Calculated properties

formula & symmetry & functional & result \\
\hline
K$_{3}$Sr$_{2}$TaO$_{6}$ & #12 & r2SCAN & absolute value of the nuclear quadrupole coupling constant of tantalum 342 MHz; max. NQR freq. (Ta) 72.6 MHz \\
Hf3Ni2CuZn3 & P-62m & r2SCAN & absolute value of the nuclear quadrupole coupling constant of nickel 27.0 MHz; max. NQR freq. (Ni) 13.5 MHz; EFG tensor eigenvalue V$_{zz}$ for Cu 1.47 ×10²¹ V/m²; (V$_{xx}$ − V$_{yy}$)/V$_{zz}$ at the Cu site 0.00; absolute value of the nuclear quadrupole coupling constant of copper 7.80 MHz; max. NQR freq. (Cu) 3.90 MHz \\
Hf$_{2}$ZrNiPd$_{3}$As$_{4}$ & #6 & r2SCAN & absolute value of the nuclear quadrupole coupling constant of nickel 16.5 MHz; max. NQR freq. (Ni) 8.36 MHz \\
Cs$_{2}$Mg$_{3}$S$_{4}$ & #72 & r²SCAN+rVV10 & absolute value of the nuclear quadrupole coupling constant of sulfur 1.97 MHz; max. NQR freq. (S) 1.11 MHz \\
Sr$_{2}$NiAuAs$_{2}$ & #187 & r2SCAN & absolute value of the nuclear quadrupole coupling constant of nickel 5.12 MHz; max. NQR freq. (Ni) 2.56 MHz \\
La$_{4}$CuGa & #11 & r2SCAN & absolute value of the nuclear quadrupole coupling constant of gallium 8.86 MHz; max. NQR freq. (Ga) 4.80 MHz \\
K2CuF8 & C2/m & r2SCAN & absolute value of the nuclear quadrupole coupling constant of copper 66.1 MHz; max. NQR freq. (Cu) 33.1 MHz \\
Ca$_{2}$Zn$_{3}$InAl$_{4}$ & #115 & r2SCAN & absolute value of the nuclear quadrupole coupling constant of indium 129 MHz; max. NQR freq. (In) 21.5 MHz \\
CsScBr$_{4}$ & #15 & r²SCAN+rVV10 & absolute value of the nuclear quadrupole coupling constant of scandium 6.29 MHz; max. NQR freq. (Sc) 1.34 MHz \\
LiEu2(CN2)I3 & Fd-3m & r2SCAN & absolute value of the nuclear quadrupole coupling constant of europium 139 MHz; max. NQR freq. (Eu) 41.8 MHz; EFG tensor eigenvalue V$_{zz}$ for C -4.07 ×10²¹ V/m²; (V$_{xx}$ − V$_{yy}$)/V$_{zz}$ at the C site 0.00; EFG tensor eigenvalue V$_{zz}$ for N 1.50 ×10²¹ V/m²; (V$_{xx}$ − V$_{yy}$)/V$_{zz}$ at the N site 0.00 \\
Ba$_{3}$LuRuIrO$_{9}$ & #186 & r2SCAN & absolute value of the nuclear quadrupole coupling constant of ruthenium 27.1 MHz; max. NQR freq. (Ru) 8.09 MHz \\
K2NbI8 & C2/m & r²SCAN+rVV10 & absolute value of the nuclear quadrupole coupling constant of niobium 24.4 MHz; max. NQR freq. (Nb) 3.82 MHz \\
K$_{2}$GaAsI$_{6}$ & #146 & r²SCAN+rVV10 & absolute value of the nuclear quadrupole coupling constant of arsenic 1.63 MHz; max. NQR freq. (As) 0.815 MHz \\
Sc2Hf2O7 & C2/m & r2SCAN & absolute value of the nuclear quadrupole coupling constant of hafnium 1578 MHz; max. NQR freq. (Hf) 337 MHz \\
BaNiCuAs$_{2}$ & #119 & r2SCAN & absolute value of the nuclear quadrupole coupling constant of nickel 3.82 MHz; max. NQR freq. (Ni) 1.91 MHz; EFG tensor eigenvalue V$_{zz}$ for Cu 1.01 ×10²¹ V/m²; (V$_{xx}$ − V$_{yy}$)/V$_{zz}$ at the Cu site 0.00; absolute value of the nuclear quadrupole coupling constant of copper 5.36 MHz; max. NQR freq. (Cu) 2.68 MHz \\
KSc(CO$_{3}$)$_{2}$ & #148 & r2SCAN & absolute value of the nuclear quadrupole coupling constant of scandium 4.53 MHz; max. NQR freq. (Sc) 0.970 MHz; EFG tensor eigenvalue V$_{zz}$ for C 3.06 ×10²¹ V/m²; (V$_{xx}$ − V$_{yy}$)/V$_{zz}$ at the C site 0.00; EFG tensor eigenvalue V$_{zz}$ for O 12.4 ×10²¹ V/m²; (V$_{xx}$ − V$_{yy}$)/V$_{zz}$ at the O site 0.96 \\
Cu$_{2}$NiF$_{5}$ & #63 & r²SCAN+U & absolute value of the nuclear quadrupole coupling constant of nickel 17.7 MHz; max. NQR freq. (Ni) 8.97 MHz \\
ZrTaRu & #63 & r2SCAN & absolute value of the nuclear quadrupole coupling constant of tantalum 742 MHz; max. NQR freq. (Ta) 153 MHz; EFG tensor eigenvalue V$_{zz}$ for Ru -1.94 ×10²¹ V/m²; (V$_{xx}$ − V$_{yy}$)/V$_{zz}$ at the Ru site 0.82; absolute value of the nuclear quadrupole coupling constant of ruthenium 21.5 MHz; max. NQR freq. (Ru) 5.87 MHz \\
Y$_{5}$Co$_{2}$Ge & #140 & r2SCAN & absolute value of the nuclear quadrupole coupling constant of germanium 10.7 MHz; max. NQR freq. (Ge) 1.78 MHz \\
BaSr$_{2}$Ca$_{2}$F$_{10}$ & #139 & r2SCAN & absolute value of the nuclear quadrupole coupling constant of strontium 7.93 MHz; max. NQR freq. (Sr) 1.32 MHz; EFG tensor eigenvalue V$_{zz}$ for Ca 0.96 ×10²¹ V/m²; (V$_{xx}$ − V$_{yy}$)/V$_{zz}$ at the Ca site 0.00; absolute value of the nuclear quadrupole coupling constant of calcium 0.946 MHz; max. NQR freq. (Ca) 0.203 MHz \\
LiAlP$_{4}$O$_{12}$ & #60 & r2SCAN & absolute value of the nuclear quadrupole coupling constant of aluminum 2.07 MHz; max. NQR freq. (Al) 0.598 MHz \\
Fr$_{2}$Ga$_{2}$As$_{2}$O$_{7}$ & #44 & r2SCAN & absolute value of the nuclear quadrupole coupling constant of arsenic 181 MHz; max. NQR freq. (As) 90.8 MHz \\
Ba3Gd(BO3)3 & R-3 & r2SCAN & absolute value of the nuclear quadrupole coupling constant of boron 2.59 MHz; max. NQR freq. (B) 1.30 MHz \\
Ca(BF$_{4}$)F & #15 & r2SCAN & absolute value of the nuclear quadrupole coupling constant of boron 0.111 MHz; max. NQR freq. (B) 0.060 MHz \\
RbV$_{2}$AsO$_{8}$ & #147 & r2SCAN & absolute value of the nuclear quadrupole coupling constant of vanadium 2.18 MHz; max. NQR freq. (V) 0.468 MHz; EFG tensor eigenvalue V$_{zz}$ for As 0.059 ×10²¹ V/m²; (V$_{xx}$ − V$_{yy}$)/V$_{zz}$ at the As site 0.00; absolute value of the nuclear quadrupole coupling constant of arsenic 0.444 MHz; max. NQR freq. (As) 0.222 MHz \\
SrPd$_{4}$Ag$_{2}$ & #139 & r2SCAN & absolute value of the nuclear quadrupole coupling constant of palladium 78.5 MHz; max. NQR freq. (Pd) 21.4 MHz; EFG tensor eigenvalue V$_{zz}$ for Ag -1.05 ×10²¹ V/m²; (V$_{xx}$ − V$_{yy}$)/V$_{zz}$ at the Ag site 0.00 \\
ScMg$_{2}$Pt$_{3}$ & #123 & r2SCAN & absolute value of the nuclear quadrupole coupling constant of magnesium 2.18 MHz; max. NQR freq. (Mg) 0.654 MHz \\
La$_{2}$MgTiO$_{6}$ & #148 & r2SCAN & absolute value of the nuclear quadrupole coupling constant of magnesium 1.78 MHz; max. NQR freq. (Mg) 0.535 MHz; EFG tensor eigenvalue V$_{zz}$ for Ti 0.94 ×10²¹ V/m²; (V$_{xx}$ − V$_{yy}$)/V$_{zz}$ at the Ti site 0.00; absolute value of the nuclear quadrupole coupling constant of titanium 5.63 MHz; max. NQR freq. (Ti) 1.21 MHz \\
MoO(OH) & #11 & r²SCAN+U+rVV10 & absolute value of the nuclear quadrupole coupling constant of hydrogen 0.114 MHz; max. NQR freq. (H) 0.086 MHz \\
Ag$_{2}$CdO$_{4}$ & #141 & r2SCAN & absolute value of the nuclear quadrupole coupling constant of oxygen 6.82 MHz; max. NQR freq. (O) 2.05 MHz \\
Zr6NbBi2 & P-62m & r2SCAN & absolute value of the nuclear quadrupole coupling constant of bismuth 35.6 MHz; max. NQR freq. (Bi) 5.93 MHz \\
KNaHgSe$_{2}$ & #13 & r²SCAN+rVV10 & absolute value of the nuclear quadrupole coupling constant of sodium 2.15 MHz; max. NQR freq. (Na) 1.08 MHz; EFG tensor eigenvalue V$_{zz}$ for Se 35.7 ×10²¹ V/m²; (V$_{xx}$ − V$_{yy}$)/V$_{zz}$ at the Se site 0.02 \\